IrO(hexafluoroacetylacetonato) on the (100) surface of iridium, hfac: hexafluoroacetylacetonate by rev-vdW-DF2 → longest carbon-fluorine bond length in the adsorbate 1.36 angstrom